Calculated properties

[r²SCAN] Heusler AlZrNi₂: volume per atom = 14.1 Å³ per atom